First-principles data

* CoSbTe in P2/m: r2SCAN+rVV10 ΔE_f -0.16 eV per atom
* HgCr2O4 in Fd-3m: DFT (r2SCAN) crystallographic density D_x 7.46 g/cm3, ΔE vs. competing phases 45 meV/atom, E_coh 4.51 eV per atom [measured: density 7540 kg/m³ (cubic F)]
* BeCd₃S₄ in I4̄2m: DFT (r2SCAN) ΔE_f -0.88 eV per atom
* CoPdSi in P4/nmm: revTPSS average volume per atom 12.3 Å³ per atom
* Sc5Se6 in C2/m, compare: mixture: DFT (LDA) V_LDA 20.25 Å³ per atom, formation energy in the local density approximation -1.819 eV per atom
* AgAlCd₂Te₄ in I4̄2m, lithium on the aluminum site (Li_Al): the study of a defect (r2SCAN+rVV10, against HSE06's band edges) defect formation energy at mid-gap under the most favorable growth conditions 0.83 eV
* Ta₁₁V₄ in P4₂/mnm, (201) surface: DFT (r2SCAN) vacuum work function 3.92 eV
* ordered Mg₀.₂Hg₀.₈Te in Cmc2₁, (100) surface: r2SCAN+rVV10 E_vac − E_VBM 5.40 eV